Calculated properties

bulk GaF3 (space group R-3c), etch reaction GaF3(s) + 2 N2H4(g) → GaF3(N2H4)2(g)
functional: HSE06-D3(BJ)//r²SCAN+rVV10
remark: only r2SCAN+rVV10 has a lab check's verdict
overall reaction energy, normalized per atom removed: -0.11 eV

solid SrF2 (space group Fm-3m), etch reaction SrF2(s) + NH3(g) → SrF2(NH3)(g)
functional: ωB97M-V//r²SCAN+rVV10
remark: only r2SCAN+rVV10 has a lab check's verdict
overall reaction energy, normalized per atom removed: 3.78 eV

(-111)-oriented β-ZrF4 surface, reaction Zr* + 4 F* + 4 Ga(NMe2)3(g) → Zr vacancy + Zr(NMe2)4(g) + 4 GaF(NMe2)2(g) at a top Zr atom (originally bonded to 6 F), 1.80 nm² cell
functional: HSE06-D3(BJ)//r²SCAN+rVV10
remark: r2SCAN+rVV10 missed its lab check on which materials etch
overall reaction energy, normalized per atom removed: 4.31 eV

surface-fluorinated α-Al2O3(0001), 15.3 F nm⁻², reaction Al* + 3 F* + 2 iPrOH(g) → Al vacancy + AlF(OiPr)2(g) + 2 HF(g) at a top Al atom (originally bonded to 3 O and 3 F), 1.37 nm² cell
functional: HSE06-D3(BJ)//r²SCAN+rVV10
remark: r2SCAN+rVV10 missed its lab check on which materials etch
overall reaction energy, normalized per atom removed: 5.49 eV

fluorinated monoclinic HfO2(-111), with 18.3 F per nm², reaction Hf* + 4 F* + PMe3(g) → Hf vacancy + HfF4(PMe3)(g) at a top Hf atom (originally bonded to 6 F; already out on the surface, 6.3 Å from its lattice site), in a rebuilt form of the surface, 1.31 nm² cell
functional: RPBE//r²SCAN+rVV10
remark: not checked against measurements; the surface has many rebuilt forms, and lower ones may exist; the surface is metastable, as it has a lower form
overall reaction energy, normalized per atom removed: 0.33 eV

SnF4(001), reaction Sn* + 4 F* + 3 Si(CH3)3(OCH3)(g) → Sn vacancy + SnF(OCH3)3(g) + 3 SiF(CH3)3(g) at a top Sn atom (originally bonded to 6 F), 1.65 nm² cell
functional: rev-vdW-DF2//r²SCAN+rVV10
remark: r2SCAN+rVV10 missed its lab check on which materials etch
overall reaction energy, normalized per atom removed: 2.50 eV

amorphous AlF3 model, reaction Al* + 3 F* + NH3(g) → Al vacancy + AlF3(NH3)(g) at a top Al atom (originally bonded to 5 F), 1.39 nm² cell
functional: ωB97M-V//r²SCAN+rVV10
remark: not checked against measurements; one site of one small amorphous model
overall reaction energy, normalized per atom removed: 2.40 eV

ZnF2(110), reaction Zn* + 2 F* + 2 THF(g) → Zn vacancy + ZnF2(THF)2(g) at a top Zn atom (originally bonded to 5 F), 1.65 nm² cell
functional: ωB97M-V//r²SCAN+rVV10
remark: not checked against measurements
overall reaction energy, normalized per atom removed: 2.19 eV

solid Cu2O (space group Pn-3m), etch reaction 1/2 Cu2O(s) + HCl(g) + CO(g) → CuCl(CO)(g) + 0.5 H2O(g)
functional: r²SCAN+rVV10
overall reaction energy, normalized per atom removed: -0.40 eV

solid Ga2O3 (space group C2/m), etch reaction 1/2 Ga2O3(s) + 3 HCl(g) + N2H4(g) → GaCl3(N2H4)(g) + 1.5 H2O(g)
functional: RPBE//r²SCAN+rVV10
remark: only r2SCAN+rVV10 has a lab check's verdict
overall reaction energy, normalized per atom removed: -2.07 eV

solid CoCl2 (space group R-3m), etch reaction CoCl2(s) + 2 Hdmae(g) → Co(dmae)2(g) + 2 HCl(g) (dmae = 2-dimethylaminoethoxide)
functional: ωB97M-V//r²SCAN+rVV10
remark: only r2SCAN+rVV10 has a lab check's verdict
overall reaction energy, normalized per atom removed: 2.43 eV

β-ZrF4(100) slab with one ZrF4 unit added, reaction Zr* + 4 F* + Htfac(g) → ZrF3(tfac)(g) + HF(g) (tfac = trifluoroacetylacetonate) at the added Zr atom (originally bonded to 6 F), 1.54 nm² cell
functional: ωB97M-V//r²SCAN+rVV10
remark: r2SCAN+rVV10 missed its lab check on which materials etch
overall reaction energy, normalized per atom removed: 1.85 eV

solid LaCl3 (space group P63/m), etch reaction LaCl3(s) + Hacnac(g) → LaCl2(acnac)(g) + HCl(g) (acnac = 4-iminopent-2-en-2-olate)
functional: ωB97M-V//r²SCAN+rVV10
remark: only r2SCAN+rVV10 has a lab check's verdict
overall reaction energy, normalized per atom removed: 3.45 eV

solid MnCl2 (space group R-3m), etch reaction MnCl2(s) + Hacnac(g) → MnCl(acnac)(g) + HCl(g) (acnac = 4-iminopent-2-en-2-olate)
functional: HSE06-D3(BJ)//r²SCAN+rVV10
remark: only r2SCAN+rVV10 has a lab check's verdict
overall reaction energy, normalized per atom removed: 2.38 eV

(100)-oriented MgO with a clean surface, reaction Mg* + 2 HCl(g) + en(g) → Mg vacancy holding 2 H + MgCl2(en)(g) (en = ethylenediamine) at a top Mg atom (originally bonded to 5 O), 1.41 nm² cell
functional: RPBE//r²SCAN+rVV10
remark: not checked against measurements
overall reaction energy, normalized per atom removed: -0.97 eV

CdF2(111), reaction Cd* + 2 F* + 2 H(Me2amd)(g) → Cd vacancy + Cd(Me2amd)2(g) + 2 HF(g) (Me2amd = N,N'-dimethylacetamidinate) at a top Cd atom (originally bonded to 7 F), 1.50 nm² cell
functional: ωB97M-V//r²SCAN+rVV10
remark: r2SCAN+rVV10 missed its lab check on which materials etch
overall reaction energy, normalized per atom removed: 4.58 eV

SnO2(110) (rutile, fluorinated, F coverage 9.3 nm⁻²), reaction Sn* + 4 F* + 4 HI(g) → Sn vacancy + SnI4(g) + 4 HF(g) at a top Sn atom (originally bonded to 5 O and 1 F), 1.29 nm² cell
functional: HSE06-D3(BJ)//r²SCAN+rVV10
remark: r2SCAN+rVV10 missed its lab check on which materials etch; sensitive to the slab's thickness
overall reaction energy, normalized per atom removed: 2.60 eV

solid InF3 (space group R-3c), etch reaction InF3(s) + 2 CF3COOH(g) → InF(CF3COO)2(g) + 2 HF(g)
functional: rev-vdW-DF2//r²SCAN+rVV10
remark: only r2SCAN+rVV10 has a lab check's verdict
overall reaction energy, normalized per atom removed: 2.11 eV

β-PbF2(111), reaction Pb* + 2 F* + NH3(g) → Pb vacancy + PbF2(NH3)(g) at a top Pb atom (originally bonded to 7 F), 1.35 nm² cell
functional: r²SCAN+rVV10
remark: not checked against measurements; the vacancy's form may be peculiar to r2SCAN+rVV10
overall reaction energy, normalized per atom removed: 1.85 eV

fluorinated In2O3(111) surface of the bixbyite phase at a F coverage of 3.4 nm⁻², reaction In* + 3 F* + iPrOH(g) → In vacancy + InF2(OiPr)(g) + HF(g) at a top In atom (originally bonded to 3 O and 3 F), 1.78 nm² cell
functional: rev-vdW-DF2//r²SCAN+rVV10
remark: r2SCAN+rVV10 missed its lab check on which materials etch
overall reaction energy, normalized per atom removed: 5.65 eV